| Crystal | System | Functional | Remark | Result |
|---|---|---|---|---|
| the reaction cyclo[CH2CH2CH2CHCH]* → cyclo[CH2CH2CHCHCH]* + H* on Co/Si-terminated CoSi2(110) | - | rev-vdW-DF2 | not checked against measurements | reaction energy E_rxn, non-interacting separate adsorbates 0.52 eV |
| Si32P4O74 model of phosphosilicate glass with one phosphorus atom per eight silicon atoms | reaction Si-O + H2O → Si-OH + H-O of one molecule with one Si-O bond, at one 1.62 Å bond picked as typical, with the attacked Si bonded to 4 O, and the leaving O to 2 Si at an angle of 137° to the bond | r2SCAN+rVV10 | this method missed its lab check on reaction energies; the glass is a bond-switching model; includes a lasting rearrangement of the glass | ΔrE relative to the infinitely separated molecule and glass, negative if exoergic 0.10 eV |
| clean TiN (100) facet | reaction [C4H9S]* + HfCl4 → Cl* + [C4H9S]HfCl3 at a full inhibitor layer of butanethiol (bound by BuSH → C4H9S* + ½ H2; 5.6 per nm²), 1.78 nm² cell | optB88-vdW//r2SCAN+rVV10 | not checked against measurements; in the adsorbed product the ligand only bridges to the surface; other bonds change too; the reference layer relaxed to a lower form | energy change of reaction from isolated reactants to adsorbed products 0.32 eV |
| the reaction Ir(CH3C(O)CHC(CH2)O)(CO)2* → Ir(CO)2* + CH3C(O)CHC(CH2)O* on Al/Ir-terminated IrAl(110) | - | RPBE//rev-vdW-DF2 | this method puts whole depositions too far uphill | reaction energy E_rxn, non-interacting separate adsorbates -0.63 eV |
| bare tungsten(110) | reaction [S]* + Ru(tmm)(CO)3 → [S]Ru(tmm)(CO)2* + CO (Ru(tmm)(CO)3 = tricarbonyl(trimethylenemethane)ruthenium) at a full inhibitor layer of butanethiol (bound by BuSH → C4H9* + S* + ½ H2; 2.7 per nm²), 1.48 nm² cell | rev-vdW-DF2//r2SCAN+rVV10 | not checked against measurements | energy change of reaction from isolated reactants to adsorbed products 0.16 eV; reaction energy between isolated reactants and isolated products 0.88 eV |
| decomposition of adsorbed CHCHO to adsorbed HCO and adsorbed CH on the Mo(110) surface | - | r2SCAN+rVV10//rev-vdW-DF2 | not checked against measurements | reaction energy E_rxn, non-interacting separate adsorbates -0.68 eV |
| Ir–F bond scission of IrF* to Ir* + F* over Ir(111) | - | r2SCAN+rVV10//rev-vdW-DF2 | this method puts whole depositions too far uphill | reaction energy E_rxn, non-interacting separate adsorbates 1.44 eV |
| bare ruthenium(0001) | reaction Ru(cymene)(chd) → Ru(cymene)* + chd* (Ru(cymene)(chd) = (1,3-cyclohexadiene)(p-cymene)ruthenium), 1.01 nm² cell | RPBE//r2SCAN+rVV10 | not checked against measurements | annealed-surface reaction energy, separated reactants to adsorbed products -0.34 eV |